DFT results

PBEsol run on Mg diffusing along the Rh(111)/TiN(111) CSL interface (Ti termination), 16:13 lattice match, 13.9° rotation, strains of -0.4% and -0.4% in TiN (remark: the same calculation in r2SCAN missed its lab check; an idealized interface; metastable, as the host can rebuild around the defect) finished: migration barrier of the pair of substitutional Mg and a vacancy on Rh sites (along [-101]) = 2.08 eV, migration barrier of the pair of substitutional Mg and a vacancy on Rh sites (along [1-21]) = 2.08 eV